Calculated properties

r2SCAN predicts that monoclinic Tl5Cd2Te5 (C2/m) (element: Tl) has an average screening contribution to the Tl 4f7/2 shift of 0.44 eV.